Simulation summary

Q: What does PBEsol give for La₄CuO₇ in C2/m, no. 12 (pressure: 10 GPa)?
A: The near-Fermi-level density of states (DOS, window half-width ≈ 0.4 eV) is 0.059 states/eV per atom.

Task: estimate the HSE06+BSE result for RaO in P6₃/mmc, no. 194.
Answer: optical transition energy (median) 6.650 eV